Calculated properties

GGA-PBEsol gives tetragonal Ni2InBi (P4mm) a lattice constant a of 3.594 Å, a c lattice constant of 5.364 Å, a ρ_calc of 10.57 g/cc, a mean nearest-neighbour distance of 2.544 Å, a minimum distance from Bi to its nearest neighbors of 2.578 Å and a first-shell Bi bond distance (max.) of 2.786 Å.